Computed values

Crystal; Symmetry; Theory; Result
CaRh₂B₂; Fddd; r2SCAN; "intraband plasma frequency Ω_p 2.4 eV; rms electron speed at E_F 0.45 ×10⁶ m/s; Fermi-level density of states g(E_F) summed over spin 0.15 per eV per atom; dimensionless electron–phonon coupling (EPC) strength λ 0.22; electron–phonon transport coupling constant λ_tr 0.22; λ_tr-weighted median phonon energy 24 meV"
Nb₄NiSi; P4/mcc; r2SCAN; "intraband plasma frequency Ω_p 2.8 eV; rms electron speed at E_F 0.22 ×10⁶ m/s; logarithmic moment ω_ln of the Eliashberg function 18 meV; root-mean-square phonon energy ħω_2 weighted by electron–phonon coupling 21 meV; product λ⟨ω²⟩ of electron-phonon coupling strength and mean-square phonon energy 280 meV²; energy below which phonons contribute 50% of the EPC constant λ 18 meV"
Hf₂Au; I4/mmm; r2SCAN; "intraband plasma frequency Ω_p 3.8 eV; rms electron speed at E_F 0.65 ×10⁶ m/s; Fermi-level density of states g(E_F) summed over spin 0.27 per eV per atom; dimensionless electron–phonon coupling (EPC) strength λ 0.27; electron–phonon transport coupling constant λ_tr 0.27; λ_tr-weighted median phonon energy 7.5 meV"
Ti₂AlC; R-3m; r2SCAN; "intraband plasma frequency Ω_p 3.7 eV; rms electron speed at E_F 0.50 ×10⁶ m/s; logarithmic moment ω_ln of the Eliashberg function 32 meV; root-mean-square phonon energy ħω_2 weighted by electron–phonon coupling 41 meV; product λ⟨ω²⟩ of electron-phonon coupling strength and mean-square phonon energy 320 meV²; energy below which phonons contribute 50% of the EPC constant λ 32 meV"
SrAuIn3; I4mm; r2SCAN; "intraband plasma frequency Ω_p 5.7 eV; rms electron speed at E_F 0.93 ×10⁶ m/s; Fermi-level density of states g(E_F) summed over spin 0.38 per eV per atom; dimensionless electron–phonon coupling (EPC) strength λ 0.44; electron–phonon transport coupling constant λ_tr 0.43; λ_tr-weighted median phonon energy 8.6 meV"
Sc₄AsTe₃; Cmmm; PBEsol with spin–orbit coupling; "ω_p (E ∥ a) 2.7 eV; ħω_p,b 3.2 eV; ħω_p,c 3.5 eV"
VSiAs; P4/nmm; r2SCAN; "ω_p (E ∥ a) 2.0 eV; ħω_p,c 1.8 eV"
Hf₂RhAu₃; P4mm; r2SCAN; "intraband plasma frequency Ω_p 3.4 eV; rms electron speed at E_F 0.42 ×10⁶ m/s; Fermi-level density of states g(E_F) summed over spin 0.44 per eV per atom; dimensionless electron–phonon coupling (EPC) strength λ 0.60; electron–phonon transport coupling constant λ_tr 0.56; λ_tr-weighted median phonon energy 7.8 meV"
YNi₃Ga₂; P6/mmm; r2SCAN; "intraband plasma frequency Ω_p 4.0 eV; rms electron speed at E_F 0.44 ×10⁶ m/s; logarithmic moment ω_ln of the Eliashberg function 15 meV; root-mean-square phonon energy ħω_2 weighted by electron–phonon coupling 18 meV; product λ⟨ω²⟩ of electron-phonon coupling strength and mean-square phonon energy 94 meV²; energy below which phonons contribute 50% of the EPC constant λ 15 meV"
BiCu3Se4; I-42m; PBEsol with spin–orbit coupling; "intraband plasma frequency Ω_p 2.5 eV; rms electron speed at E_F 0.31 ×10⁶ m/s; Fermi-level density of states g(E_F) summed over spin 0.58 per eV per atom; dimensionless electron–phonon coupling (EPC) strength λ 0.49; electron–phonon transport coupling constant λ_tr 0.49; λ_tr-weighted median phonon energy 6.9 meV"
Sr3Al2Sn2; Immm; PBEsol with spin–orbit coupling; "ω_p (E ∥ a) 3.0 eV; ħω_p,b 2.6 eV; ħω_p,c 1.0 eV"
Hf₂Nb₂Zn; I4/mmm; PBEsol with spin–orbit coupling; "intraband plasma frequency Ω_p 5.1 eV; rms electron speed at E_F 0.40 ×10⁶ m/s; logarithmic moment ω_ln of the Eliashberg function 14 meV; root-mean-square phonon energy ħω_2 weighted by electron–phonon coupling 16 meV; product λ⟨ω²⟩ of electron-phonon coupling strength and mean-square phonon energy 220 meV²; energy below which phonons contribute 50% of the EPC constant λ 16 meV"
MnRhAs; P-62m; PBEsol; "plasma frequency per spin channel 1.5 eV; density of states at the Fermi level per spin 0.33 per eV per atom; λ_ep in each spin channel 0.68; λ_tr (each spin) 0.65"
SmPd₂Ga₂; I4/mmm; r2SCAN; "intraband plasma frequency Ω_p 5.5 eV; rms electron speed at E_F 0.58 ×10⁶ m/s; Fermi-level density of states g(E_F) summed over spin 0.64 per eV per atom; dimensionless electron–phonon coupling (EPC) strength λ 0.58; electron–phonon transport coupling constant λ_tr 0.62; λ_tr-weighted median phonon energy 9.9 meV"
LaOsSi3; I4mm; r2SCAN; "ω_p (E ∥ a) 3.6 eV; ħω_p,c 5.0 eV"
face-centered cubic Co; -; PBEsol; "plasma frequency of the majority-spin carriers 5.4 eV; majority-spin DOS at E_F 0.15 per eV per atom; EPC constant λ (majority spin) 0.067; λ_tr (majority spin) 0.063; spin-resolved plasma frequency (minority channel) 5.3 eV; N(E_F) for minority spin 1.01 per eV per atom"
SrFeNiAs₂; I-4m2; PBEsol; "plasma frequency per spin channel 1.8 eV; density of states at the Fermi level per spin 0.24 per eV per atom; λ_ep in each spin channel 0.42; λ_tr (each spin) 0.44"
YTe₃; Cmcm; PBEsol with spin–orbit coupling; "intraband plasma frequency Ω_p 5.7 eV; rms electron speed at E_F 1.20 ×10⁶ m/s; logarithmic moment ω_ln of the Eliashberg function 12 meV; root-mean-square phonon energy ħω_2 weighted by electron–phonon coupling 13 meV; product λ⟨ω²⟩ of electron-phonon coupling strength and mean-square phonon energy 58 meV²; energy below which phonons contribute 50% of the EPC constant λ 12 meV"
NdRhSi2; Cmcm; r2SCAN; "intraband plasma frequency Ω_p 4.9 eV; rms electron speed at E_F 0.64 ×10⁶ m/s; Fermi-level density of states g(E_F) summed over spin 0.42 per eV per atom; dimensionless electron–phonon coupling (EPC) strength λ 0.68; electron–phonon transport coupling constant λ_tr 0.68; λ_tr-weighted median phonon energy 14 meV"
PtSnSi; R-3m; r2SCAN; "intraband plasma frequency Ω_p 7.1 eV; rms electron speed at E_F 1.05 ×10⁶ m/s; logarithmic moment ω_ln of the Eliashberg function 8.9 meV; root-mean-square phonon energy ħω_2 weighted by electron–phonon coupling 15 meV; product λ⟨ω²⟩ of electron-phonon coupling strength and mean-square phonon energy 160 meV²; energy below which phonons contribute 50% of the EPC constant λ 8.0 meV"
Mn₂RuSn; I-4m2; PBEsol; "plasma energy (carriers by spin, one) 2.9 eV; states at Fermi level (carriers by spin, one) 0.54 per eV per atom; electron phonon coupling lambda (carriers by spin, one) 0.62; transport electron phonon coupling (carriers by spin, one) 0.63; plasma energy (carriers by spin, other) 1.4 eV; states at Fermi level (carriers by spin, other) 0.10 per eV per atom"
Rh₂B; Pnma; r2SCAN; "intraband plasma frequency Ω_p 3.3 eV; rms electron speed at E_F 0.26 ×10⁶ m/s; logarithmic moment ω_ln of the Eliashberg function 16 meV; root-mean-square phonon energy ħω_2 weighted by electron–phonon coupling 23 meV; product λ⟨ω²⟩ of electron-phonon coupling strength and mean-square phonon energy 290 meV²; energy below which phonons contribute 50% of the EPC constant λ 16 meV"
Ni₂ZrSb; P6₃/mmc; r2SCAN; "ω_p (E ∥ a) 3.6 eV; ħω_p,c 1.8 eV"
TbNiGe₂; Cmcm; r2SCAN; "ω_p (E ∥ a) 5.1 eV; ħω_p,b 3.6 eV; ħω_p,c 5.0 eV"
Y₂Ga₃Si; Pmm2; r2SCAN; "intraband plasma frequency Ω_p 4.1 eV; rms electron speed at E_F 0.65 ×10⁶ m/s; Fermi-level density of states g(E_F) summed over spin 0.30 per eV per atom; dimensionless electron–phonon coupling (EPC) strength λ 0.52; electron–phonon transport coupling constant λ_tr 0.52; λ_tr-weighted median phonon energy 10 meV"
TaW₇; P4/mmm; PBEsol with spin–orbit coupling; "intraband plasma frequency Ω_p 6.0 eV; rms electron speed at E_F 0.79 ×10⁶ m/s; logarithmic moment ω_ln of the Eliashberg function 19 meV; root-mean-square phonon energy ħω_2 weighted by electron–phonon coupling 20 meV; product λ⟨ω²⟩ of electron-phonon coupling strength and mean-square phonon energy 78 meV²; energy below which phonons contribute 50% of the EPC constant λ 20 meV"
ScNiGa₂; Cmcm; r2SCAN; "intraband plasma frequency Ω_p 4.1 eV; rms electron speed at E_F 0.51 ×10⁶ m/s; logarithmic moment ω_ln of the Eliashberg function 18 meV; root-mean-square phonon energy ħω_2 weighted by electron–phonon coupling 21 meV; product λ⟨ω²⟩ of electron-phonon coupling strength and mean-square phonon energy 120 meV²; energy below which phonons contribute 50% of the EPC constant λ 18 meV"
La₆Mg₂₃C; Fm-3m; r2SCAN; "intraband plasma frequency Ω_p 1.8 eV; rms electron speed at E_F 0.18 ×10⁶ m/s; logarithmic moment ω_ln of the Eliashberg function 13 meV; root-mean-square phonon energy ħω_2 weighted by electron–phonon coupling 18 meV; product λ⟨ω²⟩ of electron-phonon coupling strength and mean-square phonon energy 170 meV²; energy below which phonons contribute 50% of the EPC constant λ 12 meV"
Au2InGa2; P63/mmc; PBEsol with spin–orbit coupling; "ω_p (E ∥ a) 6.8 eV; ħω_p,c 4.5 eV"
Mg₃RhAu₂In₃; P-62m; PBEsol with spin–orbit coupling; "ω_p (E ∥ a) 5.2 eV; ħω_p,c 4.1 eV"
Ba₅Al₅Pb; P-6m2; r2SCAN; "intraband plasma frequency Ω_p 2.3 eV; rms electron speed at E_F 0.52 ×10⁶ m/s; Fermi-level density of states g(E_F) summed over spin 0.24 per eV per atom; dimensionless electron–phonon coupling (EPC) strength λ 0.31; electron–phonon transport coupling constant λ_tr 0.32; λ_tr-weighted median phonon energy 10 meV"
SmCo₂In; Pmma; PBEsol; "plasma frequency per spin channel 1.8 eV; density of states at the Fermi level per spin 0.70 per eV per atom; λ_ep in each spin channel 1.41; λ_tr (each spin) 1.11"